DFT-LDA gives Zr6MnTe2 (P-62m) a magnetic moment of 0.1 μB per atom.

rVV10 predicts that FePt2 (P-3m1) (fixed FeCo2 cell) has a magnetic moment of 0.9 μB per atom.